DFT results

Crystal & Symmetry & Theory & Result \\
\hline
Sn3Pt2PdLa2Ca & #38 & r²SCAN & σ_abs/V for a small spherical nanoparticle in water at λ = 400–700 nm 16 μm²/μm³; σ_abs/V for a small spherical nanoparticle in water at λ = 700–1350 nm 4.2 μm²/μm³ \\
VTl3Na3I8 & #166 & r2SCAN+U+rVV10 & principal component of the electric field gradient at the sodium site 0.198 ×10²¹ V/m²; η of the EFG at Na 0.45; size of the Na NMR quadrupolar coupling CQ 0.499 MHz; Na NQR frequency ν_NQR (highest line) 0.258 MHz; principal component of the electric field gradient at the thallium site -6.20 ×10²¹ V/m²; η of the EFG at Tl 0.73 \\
SmKP2S7 & #14 & r²SCAN & principal component of the electric field gradient at the potassium site 0.37 ×10²¹ V/m²; η of the EFG at K 0.96; size of the K NMR quadrupolar coupling CQ 0.533 MHz; K NQR frequency ν_NQR (highest line) 0.305 MHz \\
RbTbCdTe3 & Cmcm & r2SCAN+rVV10 & average net Bader charge per Rb atom 0.80 e; average net Bader charge per Tb atom 1.79 e; average net Bader charge per Cd atom 0.47 e; average net Bader charge per Te atom -1.02 e \\
AmCu2Ba2TlO7 & #25 & r2SCAN+U & principal component of the electric field gradient at the copper site -6.06 ×10²¹ V/m²; η of the EFG at Cu 0.05; size of the Cu NMR quadrupolar coupling CQ 32.2 MHz; Cu NQR frequency ν_NQR (highest line) 16.1 MHz \\
Y5Al2Bi2 & Cmce & r2SCAN+rVV10 & calculated fundamental gap including spin–orbit effects 0.00 eV \\
AlSrBa & #63 & r²SCAN & shortest Al–Al bond length 2.68 Å; minimum Sr–Al interatomic distance 3.59 Å; minimum Ba–Al interatomic distance 3.60 Å \\
Pt2BaP2 & #129 & r²SCAN & unscreened Drude plasma energy 4.38 eV; lowest unscreened intraband plasma energy over electric-field directions 1.83 eV; lowest plasmon energy 12.93 eV; solar absorptance of an opaque sample 49 %; T_vis of a 10 nm film 33 %; width of the hyperbolic region 0.32 eV \\